Calculated properties

According to LDA, ordered CuBr0.25Cl0.75 in P-43m, no. 215 has a B_0 of 69 GPa.